At the GGA-PBEsol level, an Au_{In}⁰ center in triclinic AuIn2Sb2 (#2) (30-atom cell, from the pure elements) shows a formation energy of 0.2 eV. According to SevenNet-0 (machine-learned potential), a neutral H interstitial in O3-NaRhO2 (R-3m) (28-atom cell, from the pure elements) has a formation energy of 0.3 eV. At the MACE-MPA-0+D3(BJ) (machine-learned potential) level, a V_{Mo}⁰ center in a sheet of molybdenum diselenide (36-atom cell, Se-rich) shows a formation energy of 1.8 eV. At the r²SCAN level, a H_{i}⁰ center in triclinic Ge3Si7 (#1) (30-atom cell, Ge-rich) (remark: doubtful: it includes the strain energy of another functional's geometry) shows a formation energy of 1.6 eV. According to GGA-PBE, a Vac_{S}⁰ center (next to 3 V) in hexagonal MoVS4 (#187) (24-atom cell, from the pure elements) (remark: doubtful: it includes the strain energy of another functional's geometry) has a formation energy of 1.6 eV. According to LDA, a V_{Se}⁰ center (site 1 of 2) in monoclinic Hf2SSe2Te (#6) (24-atom cell, from the pure elements) (remark: doubtful: it includes the strain energy of another functional's geometry) has a formation energy of 3.0 eV. At the PW91 level, a V_{Sn}⁰ center in tetragonal SnSi5 (#119) (30-atom cell, Si-rich) (remark: doubtful: it includes the strain energy of another functional's geometry) shows a formation energy of 1.7 eV. According to r²SCAN, a neutral Nb-on-Ti antisite (site 4 of 4) in Ti2NbAlC2 (P3m1) (48-atom cell, from the pure elements) (remark: doubtful: it includes the strain energy of another functional's geometry) has a formation energy of 0.5 eV. At the LDA level, an In_{P}⁰ center (site 2 of 3) in triclinic In4Ga2P3As3 (#1) (24-atom cell, from the pure elements) (remark: doubtful: it includes the strain energy of another functional's geometry) shows a formation energy of 1.4 eV. At the GGA-PBEsol level, a neutral Zr vacancy in Zr2TiN3 (P-3m1) (24-atom cell, from the pure elements) shows a formation energy of 3.6 eV. At the MACE-MPA-0 (machine-learned potential) level, a V_{Sb}⁰ center (site 1 of 2) in triclinic SnGeSb4Te8 (#2) (28-atom cell, from the pure elements) shows a formation energy of 0.4 eV. According to PET-MAD-S 1.6 (machine-learned potential), a Vac_{V}⁰ center in tetragonal Ta2V (#139) (27-atom cell, Ta-rich) has a formation energy of 2.5 eV. At the r²SCAN level, a Si_{Ta}⁰ center in tetragonal TaSiAs (#129) (24-atom cell, from the pure elements) shows a formation energy of 4.7 eV. According to PBE+D3(BJ), an O_{i}⁰ center in rhombohedral AlInO3 (#161) (40-atom cell, from the pure elements) (remark: doubtful: it includes the strain energy of another functional's geometry) has a formation energy of 2.4 eV. At the PBE+D3(BJ) level, a neutral Al vacancy in Al3InN4 (Pm-3m) (32-atom cell, from the pure elements) (remark: doubtful: it includes the strain energy of another functional's geometry) shows a formation energy of 5.6 eV. According to rVV10, a V_{Sn}⁰ center in rhombohedral cadmium metastannate (#155) (30-atom cell, from the pure elements) (remark: doubtful: it includes the strain energy of another functional's geometry) has a formation energy of 10.2 eV.